{"compound": "hydroxylated wurtzite ZnO(10-10), with 3.0 terminal OH, 3.0 bridging OH and 3.0 H2O per nm²", "system": "surface O atom (bonded to H and 3 Zn; donating an H bond to O; 1.6 Å below the adsorbate-free surface's top heavy atom) beside reacted MoF6 (turned into F6MoO (with O from the slab, on Zn)), coverage 0.75 per nm²", "method": "r2SCAN+rVV10", "remark": "other products may be lower", "interatomic distance between bonded O and H atoms [Å]": 0.98, "shortest O–Zn bond [Å]": 2.00, "largest bonded O–Zn distance [Å]": 2.04, "H···acceptor distance of the hydrogen bond donated to O [Å]": 1.86}
{"compound": "hydroxylated hexagonal La2O3(0001), with 10.0 OH per nm²", "system": "O atom (in HO2; bonded to H and O, and to La of the surface; donating an H bond to O) of the adsorbed product of the step OH* + H2O2 → OOH* + H2O, coverage 0.83 per nm²", "method": "r2SCAN+rVV10", "remark": "one of several forms of this termination; the surface is metastable, as it has a lower form; the product may have lower forms", "interatomic distance between bonded O and H atoms [Å]": 1.02, "bonded O–O distance [Å]": 1.47, "O–La bond length to the surface [Å]": 2.56, "H···acceptor distance of the hydrogen bond donated to O [Å]": 1.60, "height above the topmost non-hydrogen atom of the adsorbate-free surface [Å]": 0.6}
{"compound": "clean Si(111) 2×2, adatom/rest-atom reconstructed", "system": "O atom (bonded to H and C, and to Si of the surface) of intact adsorbed EtOH, adsorption density 0.65 nm⁻²", "method": "r2SCAN+rVV10", "remark": "the real surface's full reconstruction is left out", "interatomic distance between bonded O and H atoms [Å]": 0.97, "interatomic distance between bonded O and C atoms [Å]": 1.48, "O–Si bond length to the surface [Å]": 2.00, "height above the topmost non-hydrogen atom of the adsorbate-free surface [Å]": 2.0}
{"compound": "hydroxylated monoclinic ZrO2(001), with 7.5 bridging OH per nm²", "system": "surface O atom (bonded to H and 2 Zr, and to Zr of the adsorbate; level with the adsorbate-free surface's top heavy atom) beside the adsorbed product of the step O-H* + Zr(NEtMe)4 → O-Zr(NEtMe)3* + HNEtMe, coverage 0.93 per nm²", "method": "r2SCAN+rVV10", "remark": "the product may have lower forms", "interatomic distance between bonded O and H atoms [Å]": 0.96, "shortest O–Zr bond [Å]": 2.19, "largest bonded O–Zr distance [Å]": 2.35, "distance from surface O to the bonded Zr atom of the adsorbate [Å]": 2.23}
{"compound": "AlN(10-10), with one OH on each top Al and one H on each top N", "system": "surface O atom (bonded to H and Al, and to Si of the adsorbate; donating an H bond to O; level with the adsorbate-free surface's top heavy atom) beside intact adsorbed SiH2Cl2, coverage 1.08 per nm²", "method": "r2SCAN+rVV10", "remark": "the surface is metastable, as it has a lower form", "interatomic distance between bonded O and H atoms [Å]": 1.08, "interatomic distance between bonded O and Al atoms [Å]": 1.81, "distance from surface O to the bonded Si atom of the adsorbate [Å]": 1.71, "H···acceptor distance of the hydrogen bond donated to O [Å]": 1.38}
{"compound": "am-HfO2 with a surface OH concentration of 6.7 per nm²", "system": "O atom (in CH4AlO; bonded to H and Al, and to Hf of the surface; accepting an H bond from O, donating an H bond to O) of the adsorbed product of the step O-AlMe2* + H2O → O-AlMe(OH)* + CH4 (earlier: AlMe3 monomer binds at O-H and loses Me as CH4), adsorption density 0.84 nm⁻²", "method": "r2SCAN+rVV10", "remark": "one small patch, and a learned potential made the glass; the product may have lower forms", "interatomic distance between bonded O and H atoms [Å]": 0.97, "interatomic distance between bonded O and Al atoms [Å]": 1.84, "O–Hf bond length to the surface [Å]": 2.36, "H···acceptor distance of the hydrogen bond accepted from O [Å]": 2.02, "H···acceptor distance of the hydrogen bond donated to O [Å]": 2.28, "height above the topmost non-hydrogen atom of the adsorbate-free surface [Å]": -2.2}